Calculated properties

formula; symmetry; system; functional; remark; result
dangling bond on a Ga atom bonded to three N, with O added, near the interface of Al₂SiO₅ on GaN(0001); -; interface 1 (Al₂SiO₅ on Ga-polar GaN(0001)), 0.8 Å into the GaN; DFT-HSE06; "one site in one model; a lower structure may be missing; the passivant also bonds to other atoms; includes a wider rearrangement of the stack; this method missed its lab check"; "thermodynamic charge-state transition energy (+1/0) from the valence band top of GaN 0.14 eV; thermodynamic charge-state transition energy (0/-1) from the valence band top of GaN 0.66 eV"
4H-SiC; P63mc; Al on Si's site next to Si on C's site, 4H polytype, charge 0, spin 1/2, on the quasi-cubic site of C and the quasi-cubic site of Si, about C3v symmetry, nucleus: C with 4 Si at 1.92 to 1.93 Å, 4.9 Å from the atom with the most spin; PBEsol on HSE06 geometries; -; "isotropic ¹³C hyperfine coupling constant 14.7 MHz; ¹³C anisotropic hyperfine parameter b (A∥ = a + 2b) 0.16 MHz; integrated spin magnetization in the atom's Voronoi volume 0.002 electrons"
o-HfO₂; #29; Sc_Hf-C_O complex, charge 0, spin 1/2, on the O site with 3 Hf at a mean 2.10 Å, about C1 symmetry, nucleus: Hf with 7 O at 2.03 to 2.25 Å, 4.64 Å from the atom with the most spin; DFT-HSE06; "this charge is never the stable one; the electron may be partly the host's own; the isotropic part lacks core polarization"; "¹⁷⁷Hf isotropic hyperfine parameter a_iso 10.6 MHz; ¹⁷⁷Hf dipolar HFC A_dip (A∥ = A_iso + 2A_dip) 0.56 MHz"
Si; -; interstitial vanadium complexed with a substitutional Au atom, charge +2, spin 1, about C2v symmetry, nucleus: Si with 4 Si at 2.34 to 2.42 Å and 1 V at 2.47 Å, 2.47 Å from the atom with the most spin, mean of 2 alike; PBEsol on HSE06 geometries; -; integrated spin magnetization in the atom's Voronoi volume 0.046 electrons
amorphous In-Ga-Zn oxide (In:Ga:Zn = 1:1:2); -; "O atom (neighbours Zn at 1.96 Å (which has 3 O), Ga at 2.03 Å (3 O), In at 2.13 Å (5 O), Zn at 2.19 Å (4 O); 2.96 Å from the defect) at an O vacancy (charge 0; the missing O was bonded to 2 In, 1 Ga and 1 Zn; nearest metals Ga at 1.6 Å, In at 1.9 Å, Zn at 2.3 Å, In at 2.7 Å and Ga at 3.0 Å)"; LAK on r²SCAN geometries; "such values missed their lab check; a learned potential made the glass; includes a lasting rearrangement of the glass; the sign means little, as η is near 1"; "¹⁷O quadrupole coupling constant (C_Q) 3.27 MHz; η (EFG) 0.90"
amorphous Si3N4 with 4.3 F and 4.3 NH per nm²; -; etch step (*N)2(*NH)SiF + COF2(g) → (*N)2SiF2 + *NH(COF) (COF2 breaking the Si-N back bond (to *NH)), at the Si that starts bonded to F at 1.59, N at 1.69, N at 1.80 and N at 1.84 Å, whose 1.69 Å bond breaks, 1.16 nm² cell; RPBE//r²SCAN+rVV10; "r2SCAN+rVV10 missed its lab check on barriers; its edge-sharing tetrahedra may be unusually reactive; one patch of a glass that a learned potential made; one site of one small amorphous model; the path runs on past a lower adduct; the surface is metastable, as it has a lower form"; "reaction barrier measured from the adsorbed initial state 2.23 eV; ΔE‡ measured from the separated reactants 2.32 eV; reverse activation energy from an intermediate 0.92 eV; overall forward barrier (maximum energy rise between any two states in reaction order) 2.32 eV"
α-quartz SiO2; P3221; F on O's site next to Hf on Si's site, net spin 0 μB at charge +1 and 1 μB at charge 0, in a metastable form at charge 0; DD-r²SCAN; "it has rearranged away from the named sites; one charge is never the lowest (negative U)"; "donor level (+/0) above Ev 7.82 eV; donor level (+/0) below Ec 2.76 eV"
neutral aqueous hydrolysis of Si(GeH₃)(OH)₂–GeH₃ (a cluster mimicking SiGe) at the Si–Ge bond; -; associative reaction in pure water with 4 more waters included explicitly; ωB97M-V/SMD//B3LYP-D4; this method missed its lab check; "reactant-complex free energy at 25 °C, referenced to the free reactants 15.1 kJ mol⁻¹; ΔG‡(TS1) vs. separated reactants (Si–O formation, 25 °C) 58.4 kJ mol⁻¹; free energy of intermediate 1 (adduct) at 25 °C with respect to the separated reactants 57.8 kJ mol⁻¹; ΔG(separated reactants → TS2) for Si–Ge bond cleavage with transfer of hydrogen at 25 °C 69.4 kJ mol⁻¹; Gibbs free energy of the second intermediate (bond cleaved, new group on the central atom) relative to the separated reactants at 25 °C 49.3 kJ mol⁻¹; ΔG(separated reactants → product complex) at 25 °C -78.9 kJ mol⁻¹"
OsSi; #221; free-standing (111) nanofilm (thickness 0.42 nm), 5 atomic layers, symmetric Si termination; PBEsol on rescaled r²SCAN geometries; this method missed its lab check on elements' work functions; Φ 5.30 eV
TaSi₂; #180; Sc diffusion via vacancies, Ta-site substitutional–vacancy pair, vacancy also on the Ta site; optB86b-vdW on r²SCAN geometries; not checked against measurements; Eb(solute–vacancy), with Eb > 0 for attraction 0.12 eV
InGaZnO₄; #10; Li_Zn-Al_Zn complex, ordered cations, spin moment of 1 μB in the +1 charge state and 0 μB in the 0 charge state; DD-r²SCAN; such values missed their lab check; "vertical emission energy for radiative electron capture at charge state +1 1.61 eV; vertical absorption energy for exciting a valence band electron to the defect at charge +1 2.48 eV"
AlN; #186; As replacing N at an edge-type threading dislocation with an a-type Burgers vector, Burgers vector 1/3⟨11-20⟩, line along [0001], glide plane (1-100), core structure: 4 ring, one defect per 10.0 Å of line; DFT-r2SCAN; -; "shortest bond length of As at the dislocation core in the 0 charge state 2.42 angstrom; Löwdin charge on As at the dislocation core in charge state 0 -0.41 e; separation between the most favourable binding site and the centre of the dislocation core in charge state 0 0.5 angstrom; percentage excess in Voronoi volume, in the pristine core, at its preferred site in charge state 0 16.3 %"